formula  case  functional  remark  result
hydroxylated HfO$_{2}$ (monoclinic) ($\bar{1}$11), 2.3 terminal + 2.3 bridging OH/nm^2  reaction O-Hf(C5H5)(NMe2)2* + H2O → O-Hf(C5H5)(NMe2)(OH)* + HNMe2 (co-reactant's ligand exchange; following O-H* + HfCp(NMe2)3 → O-Hf(C5H5)(NMe2)2* + HNMe2; the grafted Hf is bonded to two O of the surface), surface cell area 1.31 nm²  r2SCAN+rVV10  -  net charge of the reacting N atom from Bader analysis of the transition state -1.25 e; net charge of the reacting O atom from Bader analysis of the transition state -1.27 e; net charge of the reacting H atom from Bader analysis of the transition state 0.57 e
zinc blende ZnO with Ca on 8.33% of the cation sites  stress-free, one quasi-random Zn44Ca4O48 cell  HSE06 on r2SCAN+rVV10 geometries  not checked against measurements  energy relative to the wurtzite phase 28.9 meV per formula unit